Computed values

compound, case, theory, remark, surface-normal component of the infrared intensity per cell [km/mol]
hydroxylated (101) face of α-cristobalite SiO2 with 4.9 OH nm⁻² present as single silanols, "band of the symmetric N-C stretch of CH3 bonded to N (2 modes per cell) at the reacting site after the step O-H* + HfCp(NMe2)3 → O-Hf(C5H5)(NMe2)2* + HNMe2, supercell cross-section 1.6 nm²", PBEsol, not checked against measurements; the product may have lower forms, 37
β-Si3N4(0001) with 6.0 NH2 and 6.0 NH per nm², "band of the bend of CH bonded to two C and Ru (mixed with the C-C stretch of CH2 bonded to two C; the 4th highest in wavenumber of 7 such; one mode per cell) at the reacting site after the step Ru(chd)(CO)3 → Ru(chd)(CO)2* + CO (chd = 1,3-cyclohexadiene), 1.5 nm² cell", r²SCAN+rVV10, not checked against measurements; the product may have lower forms, 0.0
m-HfO2(-111) surface without adsorbates, "band of the C-H stretch of CH3 bonded to N (the lower in wavenumber of 2 such; one mode per cell) at the reacting site after the step SiMe2(NMe2)2 → SiMe2(NMe2)* + NMe2*, supercell cross-section 1.3 nm²", r²SCAN+rVV10, not checked against measurements; the product may have lower forms, 4.8
amorphous InGaZnO4 slab bearing 6.9 OH per square nanometer of surface, "band of the bend of OH bonded to Ga (the lower in wavenumber of 2 such; one mode per cell) at the reacting site before the step O-H* + WF6 → O-WF5* + HF, supercell cross-section 1.2 nm²", r²SCAN+rVV10, "not checked against measurements; one small patch, and a learned potential made the glass", 25
hydroxylated α-Al2O3(0001) (15.3 bridging OH/nm²), "band of the umbrella of CH3 bonded to O (mixed with the antisymmetric deformation of CH3 bonded to O; 2 modes per cell) at the reacting site after the step O-H* + SiPh(OMe)3 → O-SiPh(OMe)2* + MeOH, supercell cross-section 1.4 nm²", rev-vdW-DF2, not checked against measurements; the product may have lower forms, 0.7
clean Rh(111), "band of the C-H stretch of CH3 bonded to C (the lower in wavenumber of 2 such; one mode per cell) at the reacting site before the step Et* + H* → C2H6 (earlier: C2H6 dissociates at a bond to H), supercell cross-section 1.0 nm²", rev-vdW-DF2, not checked against measurements, 14
clean Si(111)-2×2 with adatoms, "band of the Si-Si stretch of SiH2 bonded to Cl and Si (mixed with the motion of the slab's own bonds; one mode per cell) at the reacting site after the step SiH2Cl2(g) → SiH2Cl* + Cl* (at an adatom and the nearest rest atom (bare Si and bare Si)), 1.5 nm² cell", r²SCAN+rVV10, not checked against measurements; the product may have lower forms, 0.3
clean Mo(110), "band of the symmetric N-C stretch of CH3 bonded to N (one mode per cell) at the reacting site before the step NMe2* → MeN=CH2* + H* (earlier: NMe2 is adsorbed alone), supercell cross-section 1.1 nm²", r²SCAN+rVV10, not checked against measurements, 8.7
"Ru(0001) with 0.25 ML of O in hcp hollows, (2×2)", "band of the up-and-down vibration of H bonded to three Ru (2 modes per cell) at the reacting site after the step H2 → H* + H* (H2 dissociates at a bond to H), supercell cross-section 1.0 nm²", PBEsol, not checked against measurements; the product may have lower forms, 0.1